| Formula | Symmetry | Case | Theory | Remark | Result |
|---|---|---|---|---|---|
| monoclinic RuIr2Cu2Al4 | C2, no. 5 | - | r2SCAN | - | unit-cell parameter a 5.724 Å; unit-cell parameter b 5.726 Å; c-axis lattice parameter 9.112 Å |
| tetragonal Ti3Ir2Pd | P4/mmm, no. 123 | - | LDA | doubtful: it includes the strain energy of another functional's geometry | heat of formation -0.8 eV/atom |
| tetragonal CsCdAs | P4/nmm, no. 129 | - | HSE06 | - | heat of formation -0.5 eV/atom |
| tetragonal GeSc2Te4 | I-4, no. 82 | - | PBEsol | - | heat of formation -0.6 eV/atom |
| tetragonal BaSr2Zn | P4mm, no. 99 | - | vdW-DF-cx | doubtful: it includes the strain energy of another functional's geometry | heat of formation 0.0 eV/atom |
| Hf3PtS8 | - | neutral sulfur-site vacancy (site 1 of 4) in a sheet, 36-atom cell | HISS | - | E_vac − E_VBM 6.7 eV |
| cubic VMnFeGa(110) surface | F-43m, no. 216 | 6.0 Å film | r2SCAN | doubtful | density of states within about 0.2 eV of the Fermi energy 0.515 states/eV per atom; spin polarization near E_F -25.49 %; maximum spin magnetic moment on a single atom 3.939 μB |
| rhombohedral CaCu2Al(11-20) surface | R3m, no. 160 | 6.3 Å film | rev-vdW-DF2 | - | E_vac − E_F 3.7 eV |
| tetragonal ZrPd2Si2 | I4/mmm, no. 139 | neutral nitrogen interstitial defect, 25-atom cell, from the pure elements | AM05 | doubtful: it includes the strain energy of another functional's geometry | energy of formation 0.4 eV |
| tetragonal CsNi2F6 | I41/amd, no. 141 | - | HSE06 | - | spin polarization near E_F 100 % |
| orthorhombic Pd4Au3(010) surface | Immm, no. 71 | 5.9 Å film | HISS | - | density of states within about 0.2 eV of the Fermi energy 0.397 states/eV per atom |
| tetragonal IrCo2Ni | P4/mmm, no. 123 | aluminum at the cobalt position, 1 in 16 | r2SCAN | - | unit-cell parameter a 3.609 Å; c-axis lattice parameter 3.655 Å; mean distance between the dopant and its 12 nearest neighbours 2.591 Å; relative change in mean atomic volume 0.429 % |
| hexagonal HfRhSn | P-62c, no. 190 | neutral tin on the rhodium site (9-fold site), 36-atom cell | r2SCAN-L | - | density of states within about 0.4 eV of the Fermi energy 0.472 states/eV per atom |
| Cs2AgF4 | I4/mmm | (100) surface, 11.1 Å film | r2SCAN+SOC | doubtful: it includes the strain energy of another functional's geometry | surface energy σ 0.3 J/m2 |
| tetragonal AgPbSeF(100) surface | P4/nmm, no. 129 | 12.3 Å film | optB88-vdW | doubtful: it includes the strain energy of another functional's geometry | surface energy σ 0.7 J/m2 |
| cubic Sc4CdZnO8 | F-43m, no. 216 | neutral cadmium on the scandium site, 28-atom cell, from the pure elements | HSE06 | doubtful: it includes the strain energy of another functional's geometry | energy of formation 9.1 eV |